Computed values

compound	symmetry	system	theory	remark	result
MoSi2-type Cr2Al	-	-1.6% (110) biaxial strain	PBEsol+DMFT	-	largest persistent d-electron local moment in the paramagnet 0.251 Bohr magnetons; largest unscreened (instantaneous) d-shell local moment 1.939 Bohr magnetons; quasiparticle mass renormalisation 1.324
CoNiP	P4/nmm	-	PBEsol+DMFT	-	largest persistent d-electron local moment in the paramagnet 0.043 Bohr magnetons; largest unscreened (instantaneous) d-shell local moment 1.355 Bohr magnetons; quasiparticle mass renormalisation 1.327
vanadium(IV) selenide	P63/mmc, #194	using the VS2 cell parameters	PBEsol+DMFT	-	largest persistent d-electron local moment in the paramagnet 0.477 Bohr magnetons; largest unscreened (instantaneous) d-shell local moment 1.844 Bohr magnetons; quasiparticle mass renormalisation 1.478
Ti2Sn3S10	P-3m1	-	PBEsol+DMFT	-	largest persistent d-electron local moment in the paramagnet 0.000 Bohr magnetons; largest unscreened (instantaneous) d-shell local moment 1.419 Bohr magnetons
ZrCo2P2	P-3m1	+2% uniaxial strain along [11-20]	PBEsol+DMFT	-	largest persistent d-electron local moment in the paramagnet 0.142 Bohr magnetons; largest unscreened (instantaneous) d-shell local moment 1.387 Bohr magnetons; quasiparticle mass renormalisation 1.237
full-Heusler MnCo2Sn	-	-3% (001) biaxial strain	PBEsol+DMFT	-	largest persistent d-electron local moment in the paramagnet 3.481 Bohr magnetons; largest unscreened (instantaneous) d-shell local moment 3.643 Bohr magnetons
Zr2FePd	P4/mmm, #123	-	PBEsol+DMFT	-	largest persistent d-electron local moment in the paramagnet 0.816 Bohr magnetons; largest unscreened (instantaneous) d-shell local moment 1.888 Bohr magnetons; quasiparticle mass renormalisation 1.774
Cr2Ru5Ir	I4/mmm, #139	-	PBEsol+DMFT	not the ground state	largest persistent d-electron local moment in the paramagnet 0.581 Bohr magnetons; largest unscreened (instantaneous) d-shell local moment 2.154 Bohr magnetons; quasiparticle mass renormalisation 1.356
perovskite YRuO3	-	+2.4% (010) biaxial strain, out-of-plane dimension fixed	PBEsol+DMFT	-	largest persistent d-electron local moment in the paramagnet 0.824 Bohr magnetons; largest unscreened (instantaneous) d-shell local moment 1.419 Bohr magnetons; quasiparticle mass renormalisation 3.372
ZrTiAu	I4mm, #107	-	PBEsol+DMFT	-	largest persistent d-electron local moment in the paramagnet 0.110 Bohr magnetons; largest unscreened (instantaneous) d-shell local moment 1.642 Bohr magnetons; quasiparticle mass renormalisation 1.083
Rh2PdZn3	P4/mmm, #123	+1% (100) biaxial strain	PBEsol+DMFT	-	largest persistent d-electron local moment in the paramagnet 0.072 Bohr magnetons; largest unscreened (instantaneous) d-shell local moment 1.044 Bohr magnetons; quasiparticle mass renormalisation 1.131
TaW3Nb2	Cmm2, #35	-	PBEsol+DMFT	-	largest persistent d-electron local moment in the paramagnet 0.098 Bohr magnetons; largest unscreened (instantaneous) d-shell local moment 1.738 Bohr magnetons; quasiparticle mass renormalisation 1.050
WMnO4	Cmmm, #65	-	PBEsol+DMFT	-	largest persistent d-electron local moment in the paramagnet 4.482 Bohr magnetons; largest unscreened (instantaneous) d-shell local moment 4.544 Bohr magnetons
NbMo5Pt2	P-4m2, #115	-	PBEsol+DMFT	-	largest persistent d-electron local moment in the paramagnet 0.175 Bohr magnetons; largest unscreened (instantaneous) d-shell local moment 1.784 Bohr magnetons; quasiparticle mass renormalisation 1.132
Nb3CuN	Pm-3m, #221	-	PBEsol+DMFT	-	largest persistent d-electron local moment in the paramagnet 0.113 Bohr magnetons; largest unscreened (instantaneous) d-shell local moment 1.721 Bohr magnetons; quasiparticle mass renormalisation 1.130
CoCuSn2	I-4m2	-	PBEsol+DMFT	-	largest persistent d-electron local moment in the paramagnet 0.435 Bohr magnetons; largest unscreened (instantaneous) d-shell local moment 1.424 Bohr magnetons; quasiparticle mass renormalisation 1.556